Relaxed structures from a DFT study of Mn on C's site in C (Fd-3m)

They can include metastable forms and reference structures, such as a clean host or a free molecule. Learned potentials proposed many of the starting structures, and made any amorphous part.

A periodic cell (C215Mn, charge +1, net moment 2 μB), relaxed in HSE06:
216
Lattice="0 0 10.6793 0 -10.6793 0 10.6793 0 0" pbc="T T T"
C 4.136 -6.806 0.314
C 2.094 -4.764 0.314
C 0.442 -10.237 0.444
C 4.007 -10.238 0.443
C 7.57 -10.239 0.444
C 2.225 -8.467 0.445
C 5.81 -8.48 0.44
C 9.341 -8.458 0.444
C 0.432 -6.675 0.445
C 7.568 -6.676 0.443
C 5.797 -4.895 0.445
C 9.34 -4.893 0.443
C 0.42 -3.09 0.44
C 4.005 -3.102 0.445
C 7.567 -3.111 0.444
C 2.223 -1.331 0.443
C 5.788 -1.332 0.444
C 9.339 -1.33 0.444
C 3.115 -9.351 1.335
C 6.686 -9.356 1.335
C 10.223 -9.356 1.335
C 1.304 -7.595 1.34
C 4.925 -7.595 1.33
C 8.454 -7.567 1.335
Mn 3.115 -5.784 1.335
C 6.682 -5.785 1.335
C 10.227 -5.785 1.335
C 1.304 -3.974 1.33
C 4.926 -3.974 1.34
C 8.454 -4.002 1.335
C 3.115 -2.218 1.335
C 6.686 -2.213 1.335
C 10.223 -2.213 1.335
C 1.333 -0.445 1.335
C 4.897 -0.445 1.335
C 8.454 -0.445 1.335
C 2.223 -10.238 2.227
C 5.788 -10.237 2.225
C 9.339 -10.239 2.226
C 0.42 -8.48 2.229
C 4.005 -8.467 2.225
C 7.567 -8.458 2.225
C 5.797 -6.675 2.225
C 9.34 -6.676 2.227
C 0.432 -4.895 2.225
C 7.568 -4.893 2.227
C 2.225 -3.102 2.225
C 5.81 -3.09 2.229
C 9.342 -3.111 2.225
C 0.442 -1.332 2.225
C 4.007 -1.331 2.227
C 7.57 -1.33 2.226
C 2.094 -6.806 2.356
C 4.136 -4.764 2.356
C 1.33 -9.355 3.12
C 4.897 -9.349 3.117
C 8.453 -9.347 3.117
C 3.11 -7.595 3.146
C 6.679 -7.567 3.117
C 10.224 -7.57 3.12
C 1.304 -5.789 3.146
C 4.926 -5.78 3.146
C 8.454 -5.785 3.117
C 3.119 -3.974 3.146
C 6.685 -3.999 3.12
C 10.23 -4.003 3.117
C 1.333 -2.221 3.117
C 4.9 -2.214 3.12
C 8.456 -2.222 3.117
C 3.115 -0.445 3.117
C 6.677 -0.444 3.117
C 10.232 -0.446 3.117
C 0.441 -10.239 4.009
C 4.005 -10.237 4.008
C 7.565 -10.234 4.006
C 2.22 -8.48 4.03
C 5.785 -8.455 4.005
C 9.339 -8.458 4.009
C 0.42 -6.679 4.03
C 4.005 -6.675 4.017
C 7.567 -6.675 4.008
C 2.225 -4.895 4.017
C 5.81 -4.89 4.03
C 9.342 -4.894 4.008
C 0.444 -3.114 4.005
C 4.009 -3.09 4.03
C 7.569 -3.111 4.009
C 2.224 -1.332 4.008
C 5.788 -1.33 4.009
C 9.344 -1.335 4.006
C 3.114 -9.356 4.906
C 6.675 -9.345 4.895
C 10.232 -9.347 4.897
C 1.33 -7.57 4.905
C 4.897 -7.567 4.899
C 8.453 -7.566 4.897
C 3.115 -5.785 4.902
C 6.686 -5.784 4.906
C 10.223 -5.785 4.906
C 1.333 -4.003 4.899
C 4.9 -3.999 4.905
C 8.456 -4.003 4.897
C 3.115 -2.213 4.906
C 6.677 -2.223 4.897
C 10.234 -2.224 4.895
C 1.333 -0.446 4.897
C 4.897 -0.444 4.897
C 8.454 -0.445 4.896
C 2.224 -10.239 5.79
C 5.786 -10.234 5.785
C 9.343 -10.235 5.786
C 0.441 -8.458 5.79
C 4.005 -8.458 5.788
C 7.565 -8.456 5.785
C 2.223 -6.676 5.789
C 5.788 -6.675 5.788
C 9.339 -6.676 5.79
C 0.442 -4.894 5.788
C 4.007 -4.893 5.789
C 7.57 -4.894 5.79
C 2.224 -3.111 5.788
C 5.788 -3.111 5.79
C 9.344 -3.113 5.785
C 0.444 -1.335 5.785
C 4.006 -1.33 5.79
C 7.565 -1.334 5.786
C 1.333 -9.347 6.676
C 4.897 -9.347 6.673
C 8.454 -9.345 6.675
C 3.115 -7.567 6.675
C 6.677 -7.566 6.673
C 10.232 -7.566 6.676
C 1.333 -5.785 6.675
C 4.897 -5.785 6.675
C 8.454 -5.785 6.675
C 3.115 -4.002 6.675
C 6.677 -4.003 6.676
C 10.232 -4.003 6.673
C 1.333 -2.222 6.673
C 4.897 -2.222 6.676
C 8.454 -2.224 6.675
C 3.115 -0.445 6.675
C 6.676 -0.445 6.675
C 10.233 -0.445 6.675
C 0.444 -10.234 7.564
C 4.006 -10.239 7.559
C 7.566 -10.235 7.564
C 2.224 -8.458 7.562
C 5.788 -8.458 7.56
C 9.344 -8.456 7.564
C 0.442 -6.675 7.562
C 4.007 -6.676 7.561
C 7.57 -6.676 7.559
C 2.223 -4.893 7.561
C 5.788 -4.894 7.562
C 9.339 -4.894 7.559
C 0.441 -3.111 7.56
C 4.005 -3.111 7.562
C 7.565 -3.113 7.564
C 2.224 -1.33 7.559
C 5.786 -1.335 7.564
C 9.343 -1.334 7.564
C 3.115 -9.356 8.443
C 4.9 -7.57 8.444
C 3.115 -5.785 8.448
C 6.686 -5.785 8.443
C 10.223 -5.784 8.443
C 1.33 -3.999 8.444
C 3.114 -2.213 8.443
C 6.677 -9.347 8.452
C 10.234 -9.345 8.454
C 1.333 -7.567 8.45
C 8.456 -7.566 8.452
C 4.897 -4.003 8.45
C 8.453 -4.003 8.452
C 6.675 -2.224 8.454
C 10.232 -2.223 8.452
C 1.333 -0.444 8.452
C 4.897 -0.446 8.452
C 8.454 -0.445 8.453
C 2.224 -10.237 9.341
C 5.788 -10.239 9.341
C 9.344 -10.234 9.343
C 0.444 -8.455 9.344
C 4.009 -8.48 9.319
C 7.569 -8.458 9.341
C 2.225 -6.675 9.332
C 5.81 -6.679 9.319
C 9.341 -6.675 9.341
C 0.42 -4.89 9.319
C 4.005 -4.895 9.332
C 7.567 -4.894 9.341
C 2.22 -3.09 9.319
C 5.785 -3.114 9.344
C 9.339 -3.111 9.341
C 0.441 -1.33 9.341
C 4.005 -1.332 9.341
C 7.565 -1.335 9.343
C 4.9 -9.355 10.229
C 1.333 -9.349 10.232
C 8.456 -9.347 10.232
C 3.12 -7.595 10.204
C 6.685 -7.57 10.229
C 10.23 -7.567 10.232
C 1.304 -5.78 10.203
C 4.925 -5.789 10.204
C 8.454 -5.785 10.232
C 3.11 -3.974 10.203
C 6.679 -4.003 10.232
C 10.224 -3.999 10.229
C 1.33 -2.214 10.229
C 4.897 -2.221 10.232
C 8.453 -2.222 10.232
C 3.115 -0.445 10.232
C 6.677 -0.446 10.232
C 10.232 -0.444 10.232

A periodic cell (C215Mn, net moment 1 μB), relaxed in HSE06:
216
Lattice="0 0 10.6793 0 -10.6793 0 10.6793 0 0" pbc="T T T"
C 4.134 -6.794 0.324
C 2.096 -4.775 0.324
C 0.442 -10.237 0.444
C 4.007 -10.237 0.442
C 7.571 -10.241 0.443
C 2.224 -8.461 0.446
C 5.813 -8.48 0.443
C 9.341 -8.459 0.443
C 0.432 -6.675 0.443
C 7.569 -6.677 0.442
C 5.798 -4.894 0.443
C 9.341 -4.893 0.442
C 0.418 -3.089 0.443
C 4.006 -3.108 0.446
C 7.568 -3.111 0.443
C 2.224 -1.333 0.442
C 5.788 -1.333 0.444
C 9.339 -1.329 0.443
C 6.688 -9.358 1.332
C 10.221 -9.358 1.335
C 3.115 -9.348 1.334
C 1.299 -7.596 1.345
C 4.932 -7.596 1.322
C 8.455 -7.567 1.334
Mn 3.115 -5.785 1.334
C 6.682 -5.785 1.334
C 10.228 -5.785 1.334
C 1.299 -3.973 1.322
C 4.932 -3.973 1.345
C 8.455 -4.002 1.334
C 3.115 -2.222 1.334
C 6.688 -2.212 1.335
C 10.221 -2.212 1.332
C 1.334 -0.445 1.334
C 4.897 -0.445 1.334
C 8.455 -0.445 1.334
C 2.224 -10.237 2.225
C 5.788 -10.237 2.224
C 9.339 -10.241 2.224
C 0.418 -8.48 2.225
C 4.006 -8.461 2.221
C 7.568 -8.459 2.224
C 5.798 -6.675 2.224
C 9.341 -6.677 2.226
C 0.432 -4.894 2.224
C 7.569 -4.893 2.226
C 2.224 -3.108 2.221
C 5.813 -3.089 2.225
C 9.341 -3.111 2.224
C 0.442 -1.333 2.224
C 4.007 -1.333 2.225
C 7.571 -1.329 2.224
C 2.096 -6.794 2.343
C 4.134 -4.775 2.343
C 1.33 -9.354 3.118
C 4.896 -9.347 3.114
C 8.454 -9.348 3.116
C 3.106 -7.589 3.138
C 6.68 -7.566 3.115
C 10.223 -7.57 3.119
C 1.299 -5.796 3.145
C 4.932 -5.773 3.145
C 8.455 -5.785 3.116
C 3.124 -3.98 3.138
C 6.687 -3.999 3.119
C 10.23 -4.004 3.115
C 1.335 -2.223 3.114
C 4.9 -2.216 3.118
C 8.456 -2.222 3.116
C 3.115 -0.445 3.115
C 6.677 -0.444 3.115
C 10.233 -0.446 3.115
C 0.443 -10.239 4.007
C 4.006 -10.237 4.006
C 7.564 -10.235 4.005
C 2.224 -8.476 4.025
C 5.785 -8.454 4.003
C 9.34 -8.458 4.007
C 0.418 -6.676 4.029
C 4.006 -6.672 4.01
C 7.568 -6.675 4.008
C 2.224 -4.897 4.01
C 5.813 -4.894 4.029
C 9.341 -4.894 4.008
C 0.445 -3.115 4.003
C 4.006 -3.093 4.025
C 7.57 -3.111 4.007
C 2.225 -1.333 4.006
C 5.788 -1.331 4.007
C 9.345 -1.335 4.005
C 3.114 -9.355 4.904
C 6.675 -9.345 4.894
C 10.233 -9.346 4.895
C 1.33 -7.569 4.903
C 4.896 -7.565 4.896
C 8.454 -7.567 4.897
C 3.115 -5.785 4.897
C 6.688 -5.783 4.907
C 10.221 -5.786 4.907
C 1.335 -4.005 4.896
C 4.9 -4.001 4.903
C 8.456 -4.003 4.897
C 3.117 -2.215 4.904
C 6.677 -2.223 4.895
C 10.235 -2.225 4.894
C 1.334 -0.446 4.896
C 4.897 -0.444 4.896
C 8.455 -0.445 4.894
C 2.225 -10.239 5.788
C 5.786 -10.234 5.783
C 9.344 -10.235 5.784
C 0.443 -8.458 5.788
C 4.006 -8.457 5.786
C 7.564 -8.456 5.784
C 2.224 -6.676 5.786
C 5.788 -6.675 5.786
C 9.339 -6.675 5.789
C 0.442 -4.895 5.786
C 4.007 -4.893 5.786
C 7.571 -4.894 5.789
C 2.225 -3.112 5.786
C 5.788 -3.112 5.788
C 9.345 -3.114 5.784
C 0.445 -1.335 5.783
C 4.005 -1.33 5.788
C 7.566 -1.334 5.784
C 1.334 -9.347 6.675
C 4.897 -9.347 6.672
C 8.455 -9.346 6.673
C 3.115 -7.566 6.673
C 6.677 -7.566 6.672
C 10.233 -7.566 6.675
C 1.334 -5.785 6.673
C 4.897 -5.785 6.673
C 8.455 -5.785 6.673
C 3.115 -4.003 6.673
C 6.677 -4.003 6.675
C 10.233 -4.003 6.672
C 1.334 -2.223 6.672
C 4.897 -2.223 6.675
C 8.455 -2.224 6.673
C 3.115 -0.445 6.673
C 6.676 -0.445 6.673
C 10.234 -0.445 6.673
C 0.445 -10.234 7.564
C 4.005 -10.239 7.559
C 7.566 -10.235 7.563
C 2.225 -8.457 7.561
C 5.788 -8.458 7.559
C 9.345 -8.456 7.563
C 0.442 -6.675 7.561
C 4.007 -6.676 7.561
C 7.571 -6.675 7.557
C 2.224 -4.893 7.561
C 5.788 -4.895 7.561
C 9.339 -4.894 7.557
C 0.443 -3.112 7.559
C 4.006 -3.112 7.561
C 7.564 -3.114 7.563
C 2.225 -1.33 7.559
C 5.786 -1.335 7.564
C 9.344 -1.334 7.563
C 3.117 -9.355 8.443
C 4.9 -7.569 8.444
C 6.688 -5.786 8.44
C 10.221 -5.783 8.44
C 1.33 -4.001 8.444
C 3.114 -2.215 8.443
C 6.677 -9.346 8.451
C 10.235 -9.345 8.453
C 1.335 -7.565 8.451
C 8.456 -7.567 8.45
C 3.115 -5.785 8.45
C 4.896 -4.005 8.451
C 8.454 -4.003 8.45
C 6.675 -2.225 8.453
C 10.233 -2.223 8.451
C 1.334 -0.444 8.451
C 4.897 -0.446 8.451
C 8.455 -0.445 8.452
C 2.225 -10.237 9.341
C 5.788 -10.239 9.34
C 9.345 -10.235 9.342
C 0.445 -8.454 9.344
C 4.006 -8.476 9.322
C 7.57 -8.458 9.34
C 2.224 -6.672 9.337
C 5.813 -6.676 9.318
C 9.341 -6.675 9.339
C 0.418 -4.894 9.318
C 4.006 -4.897 9.337
C 7.568 -4.894 9.339
C 2.224 -3.093 9.322
C 5.785 -3.115 9.344
C 9.34 -3.111 9.34
C 0.443 -1.331 9.34
C 4.006 -1.333 9.341
C 7.564 -1.335 9.342
C 4.9 -9.354 10.229
C 1.335 -9.347 10.233
C 8.456 -9.348 10.231
C 3.124 -7.589 10.209
C 6.687 -7.57 10.228
C 10.23 -7.566 10.232
C 1.299 -5.773 10.201
C 4.932 -5.796 10.201
C 8.455 -5.785 10.231
C 3.106 -3.98 10.209
C 6.68 -4.004 10.232
C 10.223 -3.999 10.228
C 1.33 -2.216 10.229
C 4.896 -2.223 10.233
C 8.454 -2.222 10.231
C 3.115 -0.445 10.232
C 6.677 -0.446 10.231
C 10.233 -0.444 10.231

A periodic cell (C215Mn, charge -1), relaxed in HSE06:
216
Lattice="0 0 10.6793 0 -10.6793 0 10.6793 0 0" pbc="T T T"
C 4.125 -6.795 0.324
C 2.105 -4.775 0.324
C 0.442 -10.237 0.443
C 4.006 -10.237 0.443
C 7.571 -10.241 0.444
C 2.226 -8.46 0.445
C 5.811 -8.48 0.445
C 9.342 -8.458 0.443
C 0.44 -6.674 0.445
C 7.567 -6.676 0.443
C 5.79 -4.896 0.445
C 9.343 -4.894 0.443
C 0.42 -3.089 0.445
C 4.004 -3.11 0.445
C 7.567 -3.112 0.443
C 2.224 -1.333 0.443
C 5.788 -1.333 0.443
C 9.339 -1.329 0.444
C 6.688 -9.358 1.331
C 10.221 -9.358 1.336
C 3.115 -9.346 1.334
C 1.304 -7.596 1.35
C 4.926 -7.596 1.318
C 8.455 -7.566 1.334
Mn 3.115 -5.785 1.334
C 6.677 -5.785 1.334
C 10.233 -5.785 1.334
C 1.304 -3.974 1.318
C 4.926 -3.974 1.35
C 8.455 -4.004 1.334
C 3.115 -2.223 1.334
C 6.688 -2.212 1.336
C 10.221 -2.212 1.331
C 1.334 -0.445 1.334
C 4.896 -0.445 1.334
C 8.455 -0.445 1.334
C 2.224 -10.237 2.225
C 5.788 -10.237 2.224
C 9.339 -10.241 2.224
C 0.42 -8.48 2.222
C 4.004 -8.46 2.223
C 7.567 -8.458 2.224
C 5.79 -6.674 2.223
C 9.343 -6.676 2.225
C 0.44 -4.896 2.223
C 7.567 -4.894 2.225
C 2.226 -3.11 2.223
C 5.811 -3.089 2.222
C 9.342 -3.112 2.224
C 0.442 -1.333 2.224
C 4.006 -1.333 2.225
C 7.571 -1.329 2.224
C 2.105 -6.795 2.344
C 4.125 -4.775 2.344
C 1.33 -9.354 3.119
C 4.894 -9.346 3.113
C 8.454 -9.347 3.115
C 3.099 -7.596 3.145
C 6.677 -7.564 3.113
C 10.225 -7.57 3.119
C 1.304 -5.801 3.145
C 4.926 -5.769 3.145
C 8.455 -5.785 3.115
C 3.131 -3.974 3.145
C 6.685 -4 3.119
C 10.233 -4.006 3.113
C 1.336 -2.223 3.113
C 4.9 -2.215 3.119
C 8.456 -2.223 3.115
C 3.115 -0.445 3.115
C 6.677 -0.444 3.115
C 10.233 -0.447 3.115
C 0.443 -10.239 4.006
C 4.006 -10.237 4.007
C 7.564 -10.234 4.004
C 2.227 -8.48 4.029
C 5.784 -8.454 4.003
C 9.341 -8.457 4.006
C 0.42 -6.673 4.029
C 4.004 -6.674 4.009
C 7.567 -6.675 4.007
C 2.226 -4.896 4.009
C 5.811 -4.896 4.029
C 9.342 -4.894 4.007
C 0.446 -3.116 4.003
C 4.004 -3.089 4.029
C 7.569 -3.112 4.006
C 2.225 -1.333 4.007
C 5.788 -1.331 4.006
C 9.345 -1.336 4.004
C 3.113 -9.358 4.907
C 6.674 -9.344 4.893
C 10.233 -9.346 4.895
C 1.33 -7.57 4.903
C 4.894 -7.564 4.895
C 8.454 -7.566 4.896
C 3.115 -5.785 4.895
C 6.688 -5.782 4.907
C 10.221 -5.787 4.907
C 1.336 -4.006 4.895
C 4.9 -4 4.903
C 8.456 -4.003 4.896
C 3.118 -2.212 4.907
C 6.676 -2.224 4.895
C 10.235 -2.226 4.893
C 1.334 -0.446 4.896
C 4.897 -0.444 4.896
C 8.455 -0.445 4.894
C 2.225 -10.241 5.79
C 5.786 -10.234 5.783
C 9.344 -10.235 5.784
C 0.443 -8.457 5.788
C 4.006 -8.458 5.786
C 7.564 -8.455 5.783
C 2.224 -6.676 5.786
C 5.788 -6.675 5.786
C 9.339 -6.675 5.79
C 0.442 -4.895 5.786
C 4.006 -4.894 5.786
C 7.571 -4.895 5.79
C 2.225 -3.112 5.786
C 5.788 -3.112 5.788
C 9.345 -3.114 5.783
C 0.445 -1.336 5.783
C 4.005 -1.329 5.79
C 7.566 -1.335 5.784
C 1.334 -9.347 6.675
C 4.897 -9.347 6.672
C 8.455 -9.345 6.673
C 3.115 -7.566 6.673
C 6.677 -7.566 6.672
C 10.233 -7.566 6.675
C 1.334 -5.785 6.673
C 4.897 -5.785 6.673
C 8.455 -5.785 6.673
C 3.115 -4.004 6.673
C 6.677 -4.003 6.675
C 10.233 -4.003 6.672
C 1.334 -2.223 6.672
C 4.897 -2.223 6.675
C 8.455 -2.224 6.673
C 3.115 -0.445 6.673
C 6.676 -0.445 6.673
C 10.234 -0.445 6.673
C 0.445 -10.234 7.564
C 4.005 -10.241 7.557
C 7.566 -10.235 7.563
C 2.225 -8.458 7.561
C 5.788 -8.457 7.559
C 9.345 -8.455 7.564
C 0.442 -6.675 7.561
C 4.006 -6.676 7.561
C 7.571 -6.675 7.557
C 2.224 -4.894 7.561
C 5.788 -4.895 7.561
C 9.339 -4.895 7.557
C 0.443 -3.112 7.559
C 4.006 -3.112 7.561
C 7.564 -3.114 7.564
C 2.225 -1.329 7.557
C 5.786 -1.336 7.564
C 9.344 -1.335 7.563
C 3.118 -9.358 8.44
C 4.9 -7.57 8.444
C 6.688 -5.787 8.44
C 10.221 -5.782 8.44
C 1.33 -4 8.444
C 3.113 -2.212 8.44
C 6.676 -9.346 8.452
C 10.235 -9.344 8.454
C 1.336 -7.564 8.452
C 8.456 -7.566 8.451
C 3.115 -5.785 8.452
C 4.894 -4.006 8.452
C 8.454 -4.003 8.451
C 6.675 -2.226 8.454
C 10.233 -2.224 8.452
C 1.334 -0.444 8.451
C 4.897 -0.447 8.451
C 8.455 -0.445 8.453
C 2.225 -10.237 9.34
C 5.788 -10.239 9.341
C 9.345 -10.234 9.342
C 0.446 -8.454 9.344
C 4.004 -8.481 9.317
C 7.569 -8.457 9.341
C 2.226 -6.674 9.338
C 5.811 -6.673 9.317
C 9.342 -6.675 9.34
C 0.42 -4.896 9.318
C 4.004 -4.896 9.338
C 7.567 -4.895 9.34
C 2.227 -3.089 9.317
C 5.784 -3.116 9.344
C 9.341 -3.112 9.341
C 0.443 -1.331 9.341
C 4.006 -1.333 9.34
C 7.564 -1.336 9.343
C 4.9 -9.354 10.228
C 1.336 -9.346 10.234
C 8.456 -9.347 10.232
C 3.131 -7.596 10.202
C 6.685 -7.57 10.228
C 10.233 -7.564 10.234
C 1.304 -5.769 10.202
C 4.926 -5.801 10.202
C 8.455 -5.785 10.232
C 3.099 -3.974 10.202
C 6.677 -4.006 10.234
C 10.225 -4 10.228
C 1.33 -2.215 10.228
C 4.894 -2.224 10.234
C 8.454 -2.223 10.232
C 3.115 -0.445 10.232
C 6.677 -0.447 10.232
C 10.233 -0.444 10.232
